First-principles data

r2SCAN+rVV10 with HSE06 band edges gives interstitial H in CdSc2Se4 (Fd-3m) (in the growth that favours it most) (remark: further charges may be stable) a defect formation energy at mid-gap of 1.42 eV.

r2SCAN with HSE06 band edges predicts that H in an interstitial position in strontium stannate (Imma, no. 74) (in the growth that favours it most) (remark: The perfect crystal gains by a distortion that a defect or a carrier set off in another calculation, so it is probably unstable at 0 K, and these numbers are for the undistorted form) has a defect formation energy at mid-gap of 0.11 eV.

r2SCAN+rVV10 with HSE06 band edges gives a Sb-on-Al antisite in Al1 Ga1 Sb2 (I-42d, no. 122) (in the growth that favours it most) (remark: further charges may be stable) a defect formation energy at mid-gap of 1.59 eV.

r2SCAN with HSE06 band edges gives Sb on Te's site in Ba4Nb2TeO12 (R3m) (in the growth that favours it most) a defect formation energy at mid-gap of 0.61 eV.

r2SCAN+rVV10 with HSE06 band edges gives Tb at the Cd position in Cd4 Se1 Te3 (P-43m, no. 215) (in the growth that favours it most) a defect formation energy at mid-gap of 1.25 eV.

r2SCAN+rVV10 with HSE06 band edges gives Ge at the As position in As1 Cs1 Se2 (Pbca, no. 61) (in the growth that favours it most) a defect formation energy at mid-gap of 0.84 eV.

r2SCAN with HSE06 band edges gives Nb at the Ti position in Cu1 Na1 S3 Ti1 (Pnma, no. 62) (in the growth that favours it most) a defect formation energy at mid-gap of 0.30 eV.

r2SCAN+rVV10 with HSE06 band edges predicts that a missing Te atom in Cd1 Mg1 Te2 (Pmc2_1, no. 26) (site 2a at 0 0.16 0.63, in the growth that favours it most) (remark: further charges may be stable) has a defect formation energy at mid-gap of 2.14 eV.